Calculated properties

We ran PBEsol on HSE06 geometries on a pair made of a C dopant on an O site and a S dopant on an O site in monoclinic HfO₂ (No. 14) (charge +1, spin 1/2, on the O site with 3 Hf at a mean 2.08 Å and the O site with 3 Hf at a mean 2.08 Å, about C1 symmetry, nucleus: S with 1 C at 1.72 Å and 4 Hf at 2.42 to 3.06 Å, part of the defect, 1.72 Å from the atom with the most spin) (remark: the isotropic part lacks core polarization) and found that its isotropic ³³S hyperfine coupling a is -2.08 MHz and its axial ³³S hyperfine coupling b (A∥ = a + 2b) is 12.2 MHz.

When Ge on Si's site next to S on O's site in α-quartz SiO2 (P3221) (charge +1, spin 1/2, about C1 symmetry, nucleus: S with 1 Si at 2.18 Å and 1 Ge at 2.25 Å, part of the defect and with the most spin) is calculated with DD-PBE0 on HSE06 geometries (remark: the isotropic part lacks core polarization), the isotropic ³³S hyperfine coupling a is 31.3 MHz and the axial ³³S hyperfine coupling b (A∥ = a + 2b) is 86.2 MHz.

We ran r²SCAN on HSE06 geometries on a pair made of an In dopant on a Ga site and a S dopant on an O site in β-Ga₂O₃ (No. 12) (charge +1, spin 1/2, on the O site with 3 Ga at a mean 1.91 Å and the Ga site with 6 O at a mean 2.00 Å, about C1 symmetry, nucleus: S with 2 Ga at 2.23 to 2.34 Å, 1 O at 2.39 Å and 1 In at 2.53 Å, part of the defect and with the most spin) (remark: this charge is never the stable one; the isotropic part lacks core polarization) and found that its isotropic ³³S hyperfine coupling a is 118 MHz and its axial ³³S hyperfine coupling b (A∥ = a + 2b) is 45.4 MHz.

When a pair made of Au at a substitutional site and S at a substitutional site in Si-I (charge 0, spin 1/2, about Cs symmetry, nucleus: S with 3 Si at 2.31 Å and 1 Au at 2.77 Å, part of the defect, 2.77 Å from the atom with the most spin) is calculated with r²SCAN on HSE06 geometries (remark: the isotropic part lacks core polarization), the isotropic ³³S hyperfine coupling a is -0.10 MHz and the axial ³³S hyperfine coupling b (A∥ = a + 2b) is 0.56 MHz.

We ran r²SCAN on HSE06 geometries on O on N's site next to S on N's site in BN (F-43m) (charge +1, spin 1/2, about Cs symmetry, nucleus: S with 4 B at 1.70 to 1.79 Å, part of the defect, 1.7 Å from the atom with the most spin) (remark: this charge is never the stable one; the isotropic part lacks core polarization) and found that its isotropic ³³S hyperfine coupling a is -15.4 MHz and its axial ³³S hyperfine coupling b (A∥ = a + 2b) is -0.98 MHz.

We ran DD-PBE0 on HSE06 geometries on C on Ge's site next to S on Ge's site in diamond-cubic Ge (Fd-3m) (at the measured lattice, charge +1, spin 1/2, about C3v symmetry, nucleus: S with 3 Ge at 2.40 Å, part of the defect, 3.29 Å from the atom with the most spin) (remark: the isotropic part lacks core polarization) and found that its isotropic ³³S hyperfine coupling a is 27.0 MHz and its axial ³³S hyperfine coupling b (A∥ = a + 2b) is 0.91 MHz.

We ran PBEsol on HSE06 geometries on a pair made of a S dopant on a N site and a vacant Al site in w-AlN (charge -1, spin 1/2, about C1 symmetry, nucleus: S with 3 Al at 2.21 to 2.24 Å, part of the defect, 3.0 Å from the atom with the most spin) (remark: the isotropic part lacks core polarization) and found that its isotropic ³³S hyperfine coupling a is 9.48 MHz and its axial ³³S hyperfine coupling b (A∥ = a + 2b) is 4.78 MHz.

We ran PBEsol on HSE06 geometries on a pair made of a S dopant on an O site and a S dopant on an O site in B4 ZnO (charge +1, spin 1/2, about Cs symmetry, nucleus: S with 4 Zn at 2.27 to 2.34 Å, part of the defect and with the most spin, mean of 2 alike) (remark: this charge is never the stable one; the isotropic part lacks core polarization) and found that its isotropic ³³S hyperfine coupling a is 22.0 MHz and its axial ³³S hyperfine coupling b (A∥ = a + 2b) is 25.9 MHz.